* orthorhombic Ca3Sn2O7 (calcium tin oxide) (Cmmm, no. 65): PBEsol (remark: without LO-TO splitting) ω_max(Γ) 845 cm^-1
* Ni5AuSn2 (Amm2): MS-PBEl (remark: doubtful: it includes the strain energy of another functional's geometry) ΔE_f -0.13 eV/atom
* monoclinic Ti2VCN2 (Cm, no. 8): PET-OMat-S (machine-learned potential) G_Hill 150.2 GPa, isotropic Young's modulus in the Voigt–Reuss–Hill (VRH) scheme 377.3 GPa, Poisson's ratio from the Hill-averaged bulk and shear moduli 0.256, v_L (polycrystal) 9.253 km/s, S-wave velocity of the polycrystalline material 5.298 km/s, Debye temperature Θ_D from the average sound velocity 822.9 K
* tetragonal ZrNbN2 (zirconium niobium nitride) (P4/mmm, no. 123), +2.25% shear, axes [110] and [001]: revTPSS DOS near E_F (about ±0.2 eV) 0.447 states/eV per atom, ⟨v_F⟩ 8.307 10⁵ m/s, E_strain 1.726 meV atom⁻¹, shear stress component 2.239 GPa